First-principles data

trigonal Ge₂Sb₂Te₅ / r2SCAN+D4 / atomic volume: 30.7 A^3/atom
TiIn2C (space group P3m1) / r²SCAN / atomic volume: 18.3 A^3/atom
YSbS₃ (space group #62), ISPIN = 1 / r2SCAN+rVV10 / atomic volume: 22.0 A^3/atom
VAu₅O₄ (space group #2) / r2SCAN+U / atomic volume: 16.8 A^3/atom
Mn₂TaB₄ (space group #71) / r²SCAN / atomic volume: 8.8 A^3/atom
CuGa3O5 (space group P-3m1) / r²SCAN / atomic volume: 10.6 A^3/atom
CrFeMnLaN₄ (space group #144) / r²SCAN / atomic volume: 12.7 A^3/atom
tetragonal spinel Cu₂GeO₄ / r2SCAN+U+rVV10 / atomic volume: 10.4 A^3/atom
InZr2TiN5 (space group Pnma) / r²SCAN / atomic volume: 12.6 A^3/atom
Be₂ZnTe₃ (space group #194) / r2SCAN+rVV10 / atomic volume: 27.1 A^3/atom
Ga₂PdO₅ (space group #12) / r²SCAN / atomic volume: 12.0 A^3/atom
TiSrBaF₆ (space group #156) / r2SCAN+U / atomic volume: 15.7 A^3/atom